First-principles data

r2SCAN meta-GGA gives ThVN3 [#161] a volume per atom of 11.9 Å3/atom.